r2SCAN+rVV10 run on KSbSe2 (#2) finished: shear modulus = 11 GPa, Young's modulus = 28 GPa
r2SCAN+rVV10 run on Al2Sn2O7 (#15) finished: shear modulus = 48 GPa, Young's modulus = 126 GPa
r2SCAN+rVV10 run on BiSc3S6 (#43) finished: shear modulus = 35 GPa, Young's modulus = 88 GPa
GGA-PBEsol run on rocksalt ThN (#225) finished: shear modulus = 91 GPa, Young's modulus = 237 GPa
r²SCAN run on TiP (#225) finished: shear modulus = 90 GPa, Young's modulus = 224 GPa
r²SCAN run on hR24-WB3 finished: shear modulus = 254 GPa, Young's modulus = 595 GPa
r²SCAN run on double perovskite Sr2CaTeO6 finished: shear modulus = 65 GPa, Young's modulus = 165 GPa
r²SCAN run on Y4PtTe (#62) finished: shear modulus = 32 GPa, Young's modulus = 82 GPa
r2SCAN+rVV10 run on Cs3B3Se10 (#2) finished: shear modulus = 11 GPa, Young's modulus = 27 GPa
r²SCAN run on Ce2O2(CN2) (#164) finished: shear modulus = 21 GPa, Young's modulus = 59 GPa
r2SCAN+rVV10 run on dimorphite (As4S3) finished: shear modulus = 6 GPa, Young's modulus = 16 GPa
r²SCAN run on Li2HgSnTe4 (#121) finished: shear modulus = 11 GPa, Young's modulus = 29 GPa